Computed values

Crystal  Space group  Case  Functional  Remark  Result
mono-H-terminated Si(110), one H per top-layer Si  -  etch step (*Si)(*SiH)2SiCl + Cl(g) → (*SiH)2SiCl2 + *Si• (Cl• breaking the Si-Si back bond), 1.25 nm² supercell  HSE06-D3(BJ)//r²SCAN+rVV10  not checked against measurements; without the halogen atom's spin-orbit coupling  energy of the product relative to the separated reactants -1.66 eV
a-SiO₂ (4.1 OH/nm²)  -  reaction O-H* + MoO2Cl2 → O-MoO2Cl* + HCl at a full inhibitor layer of dichlorodimethylsilane (bound by SiMe2Cl2 + H* → SiC2H6Cl* + HCl; 2.8 per nm²), surface cell area 1.45 nm²  r²SCAN+rVV10  one patch of a glass that a learned potential made; the slab has a lower form  Bader atomic charge of the O atom taking part in the reaction, at the transition state -1.43 e; Bader atomic charge of the H atom taking part in the reaction, at the transition state 0.49 e; Bader atomic charge of the Mo atom taking part in the reaction, at the transition state 2.56 e; Bader atomic charge of the Cl atom taking part in the reaction, at the transition state -0.50 e
GeH4 adsorbed on amorphous Al2O3 with 7.2 OH per nm²  -  coverage 0.90 per nm², intact  r²SCAN+rVV10  one small patch, and a learned potential made the glass; the surface is metastable, as it has a lower form  deformation energy of the surface 0.01 eV; adsorbate contribution to the deformation energy 0.01 eV; interaction term of the adsorption energy, with adsorbate and surface in their deformed geometries -0.42 eV; ΔEc,nl on adsorption (nonlocal dispersion term) -0.21 eV; change in zero-point energy upon adsorption 0.04 eV; maximum harmonic frequency of the adsorbate 2188 cm⁻¹
Ta₃N₅ glass  -  reaction Ta-N + HF → Ta-F + H-N of one molecule with one Ta-N bond, one bond chosen as representative, 1.91 Å long, coordination 5 N at the attacked Ta and 3 Ta at the leaving N, angles to the bond at that N 118° and 127°  PBE0-D3(BJ) on r²SCAN+rVV10 geometries  the same calculation in r2SCAN+rVV10 missed its lab check on reaction energies; a learned potential made the glass; other bonds change too; the search is unsure in glasses with a metal; the molecule splits at another bond first; the attacked bond doesn't fully break  ΔrE relative to the infinitely separated molecule and glass, negative if exoergic -0.06 eV
low-density amorphous InGaZnO₄ (4.75 g/cm³)  -  O atom (bonded to 2 In and 1 Ga at 1.82 to 2.17 Å), undefected host, quenched structure no. 5  HSE06 on r²SCAN geometries  such values missed their lab check; a learned potential made the glass  ¹⁷O quadrupolar coupling constant C_Q 5.14 MHz
a free-standing (211) film of 5 cation layers cut from antipolar orthorhombic (Pbca) HfO2  -  indexed on a 10.0 × 5.2 × 5.0 Å cell, bare  one-shot HSE06 on r²SCAN+rVV10 orbitals and geometries  not checked against measurements; the k-mesh can miss a band edge  average bulk-based EA of the two surfaces 2.25 eV
Al,Ti-codoped polar orthorhombic (Pca2_1) Hf₀.₅Zr₀.₅O₂ with Al on 12.5% and Ti on 6.25% of the cation sites and compensating vacancies on 3.12% of the O sites  -  fully relaxed, single Hf₁₃Zr₁₃Al₄Ti₂O₆₂ SQS  r²SCAN+rVV10  a more distorted form of the stress-free polar phase is lower  volume/cation 32.98 Å^3; average polar anion displacement relative to the fluorite structure 0.199 Å
rock-salt titanium(III) nitride  Fm-3m  Zr substituting for Ti neighboring a vacant Ti site, at the global minimum of its migration energy profile  r²SCAN  not checked against measurements  lowest principal value of the force dipole tensor (positive when it dilates the crystal) 4.2 eV; P2, elastic dipole tensor eigenvalue with P1 ≤ P2 ≤ P3 (positive for expansion) 4.9 eV; maximum eigenvalue of the elastic dipole tensor Pij (positive = expansive) 6.2 eV
rutile TiO₂–GeO₂ with (100) superlattice ordering  -  7/1 cation-layer stacking, stress-free P2/m structure, axes of ideal rutile, monodomain, clamped-cell response at 0 K  r²SCAN+rVV10 with PBEsol's Born charges and ε∞  this method missed its lab check; undoped rutile TiO2 comes out much too soft  relative permittivity perpendicular to the layers, evaluated between ±1 MV/cm 82.9; polarization change ΔP⊥ under 1 MV/cm applied normal to the layers 7.26 μC/cm²; stored energy density U at 1 MV/cm along the stacking direction 3.63 J/cm³
surface reaction Al(C₂H₅)₃* + NiCl₂* ⟶ Al(C₂H₅)₃Cl* + NiCl* on the Al/Ni-terminated NiAl(110) slab  -  -  optB88-vdW//rev-vdW-DF2  the same calculation in rev-vdW-DF2 missed its lab check; the saddle is only one stage's, and another may be higher; DFT didn't follow the whole path  activation energy Ea (reference: reactants adsorbed separately) 0.84 eV
amorphous In-Ga-Zn oxide (In:Ga:Zn = 3:1:2)  -  H atom (neighbours In at 1.79 Å (which has 5 O); nearest O at 2.85 and 2.90 Å) at an O vacancy holding one H (charge +1; as H on metal; the missing O was bonded to 3 In; nearest metals In at 2.0 Å, In at 2.3 Å, In at 2.5 Å, Zn at 3.6 Å and In at 3.7 Å)  r²SCAN  such values missed their lab check, which had only other elements; a learned potential made the glass  ²H QCC (C_Q) 0.052 MHz; quadrupolar asymmetry parameter ηQ 0.07
Pca2_1 Hf₀.₅Zr₀.₅O₂ (101) slab in vacuum (12 cation layers)  -  polar c axis, alternating Hf/Zr planes, 1 × (F⁻ added to the positive face, O → F on the negative face) per 37 Å² surface cell  PBEsol on r²SCAN+rVV10 geometries  not checked against measurements  surface energy per unit area (mean of both faces, relative to the crystal and free HF and H2O at 0 K) 1.0 J/m2; E − E_ref (ref.: bulk monoclinic P21/c with isolated HF and H₂O at 0 K) 246.3 meV per cation; bulk energy difference ΔE, parent phase minus monoclinic (P21/c) phase 55.2 meV per cation; ΔE per added surface charge pair vs. the bare slab (HF consumed, H₂O released, ΔE < 0 is favorable) -4.353 eV; vacuum level offset ΔE_vac (positive polar face minus negative polar face) -0.31 eV
Ga₂O₃ in the amorphous phase  -  O atom (bonded to 4 Ga; 2.47 Å from the defect) at interstitial H (charge -1; as H on metal; nearest metals Ga at 1.6 Å, Ga at 2.8 Å, Ga at 2.9 Å, Ga at 3.0 Å and Ga at 3.2 Å)  r²SCAN  such values missed their lab check; a learned potential made the glass; usually not the lowest form at this charge  ¹⁷O quadrupolar coupling constant C_Q 3.97 MHz; quadrupolar asymmetry parameter ηQ 0.68
F-covered GaN(10-10) at a coverage of 12.2 F atoms/nm², starting from the clean surface  -  reaction HF(g) → F(surface) + 1/2 H2(g), 0.99 nm² supercell  rev-vdW-DF2//r²SCAN+rVV10  not checked against measurements; a rebuilt layer, which a real surface needn't reach  coverage-averaged reaction energy, 0 → this coverage -0.40 eV
aqueous cleavage of the Hf-O bond of Hf(OH)3-OTi(OH)3 (a cluster model of doped or mixed HfO2) by HCl  -  pathway with the new ligand coordinating to the metal first, 3 additional explicit waters, preformed etchant complex at 1 mol/L  LC-ωPBE-D3(BJ)/SMD//B3LYP-D4  this method missed its lab check; the metal has fewer neighbors than in many solids, so may react far more easily than its film; the metal may hold too few waters; ωB97M-V's barriers on metals are below measured ones; forms with a further bridge, which can be much lower, were left out  Δ‡G at 25 °C (greatest increase from the reactants or any preceding local minimum) 78.1 kJ mol⁻¹; log10 of the per-bond transition state theory rate in s⁻¹ at 25 °C with 1 M preformed etchant complex -0.9
the reaction Mo(CH2CHCH2)(Cp)* → Mo(CH2CHCH2)* + (Cp)* on Mo(110)  -  -  r²SCAN+rVV10//rev-vdW-DF2  this method puts whole depositions too far uphill  reaction energy for separately adsorbed reactants and products -0.14 eV